First-principles data

* Sb substituting for Si at the (112)[1-10] symmetric tilt grain boundary in C11b WSi2, one solute atom per 0.82 nm²: PBEsol (remark: not checked against measurements; the solute relaxes over 1 Å off that site) minimum segregation energy over all sites, relative to a substitutional site in bulk WSi$_2$ (negative if bound) -1.15 eV